{"compound": "CoCp2 adsorbed on hydroxylated bixbyite Y2O3(111), with 3.1 bridging OH per nm²", "system": "adsorbed without dissociation, 0.52/nm²", "method": "r²SCAN+rVV10", "deformation energy of the substrate [eV]": 0.15, "E_def(adsorbate) [eV]": 0.01, "interaction energy between the distorted adsorbate and distorted surface [eV]": -1.12, "nonlocal correlation contribution to the adsorption energy (dispersion) [eV]": -0.48}
{"compound": "hafnium oxide (HfO₂)", "space_group": "Pca2₁", "system": "C(O), 3-coordinate O site, mean O–Hf bond length 2.10 Å, spin-only moments 1 μB (charge +1) and 0 μB (charge 0), charge +1 in a higher-lying local minimum", "method": "DFT-r2SCAN", "remark": "from an extrapolated curve; such barriers missed their lab check, and real ones can be far lower", "classical barrier to hole trapping by the defect in charge state 0, from configuration-coordinate curves [eV]": 0.32}
{"compound": "formation of COOH* and H* from HCOOH* on the Mo(110) slab with Cp preadsorbed at a surface density of 2.3 nm⁻²", "system": "cell cross-section 1.75 nm^2", "method": "harmonic transition-state theory on RPBE//rev-vdW-DF2", "remark": "the barrier may be too high, as the path starts above the reactants' lowest state", "log10 of the forward rate constant in s⁻¹ at 200 °C": 12.6, "log10 of the forward rate constant in s⁻¹ at 300 °C": 12.8}
{"compound": "cobalt interstitial in amorphous Al₂SiO₅", "system": "lowest-energy site per supercell, averaged over supercells", "method": "DFT-r2SCAN", "remark": "not checked against measurements; a learned potential made the glass", "(+/2+) defect level above the top of the valence band [eV]": 2.32, "(-/+) defect level above the top of the valence band [eV]": 3.40}